First-principles data

crystal, space group, case, theory, result
α-Al2O3, -, "Y on the Al site neighboring Zn on the Al site (Y_Al–Zn_Al), charge 0, spin 1/2, about C1 symmetry, nucleus: Zn with 5 O at 1.90 to 2.24 Å, part of the defect, 2.42 Å from the atom with the most spin", HSE06, quadrupole coupling constant of ⁶⁷Zn 23.5 MHz; asymmetry of the EFG tensor 0.28; N↑ − N↓ in the atom's Voronoi cell 0.013 electrons; s-projected spin magnetization within the atom's PAW sphere -0.004 electrons; local p-channel spin population (PAW-sphere projection) -0.006 electrons; integrated d spin density inside the atomic PAW sphere 0.022 electrons
3C-SiC, F-43m, "Zn on Si's site, 3C polytype, charge -1, spin 1/2, about C3v symmetry, nucleus: Zn with 4 C at 2.01 to 2.19 Å, part of the defect, 2.19 Å from the atom with the most spin", DD-PBE0 on HSE06 geometries, quadrupole coupling constant of ⁶⁷Zn 48.4 MHz; N↑ − N↓ in the atom's Voronoi cell 0.077 electrons